Q: What does HSE06 give for an N vacancy with added 2 H near the interface of Si3N4 on Si(001) (0.3 Å into the amorphous Si3N4 from interface 1) (remark: one site in one model; the carrier is trapped on other atoms nearby; the defect moves or rebonds away from this site; the passivant doesn't stay bonded at the defect; a nearby site is lower; a lower state of another sort isn't counted; includes a wider rearrangement of the stack; not checked against measurements)?
A: The energy required to remove 2 H as free atoms, with the charge staying at 0 is 6.38 eV.

Q: What does HSE06 give for a V_O–2H complex near the o-HfO₂(100)/a-SiO₂ interface (0.7 Å into the orthorhombic HfO2 from interface 1) (remark: one site in one model; a lower state of another sort isn't counted; not checked against measurements)?
A: The energy required to remove 2 H as free atoms, with the charge staying at +2 is 5.27 eV and the binding energy (positive if bound) relative to 2 free H atoms (Fermi level at mid-gap of orthorhombic HfO2) is 5.27 eV.